Simulation summary

When Mg2AlGaAs2O2 (space group Pc, no. 7) is calculated with optPBE-vdW, the mean electron mass is 0.16 m_e.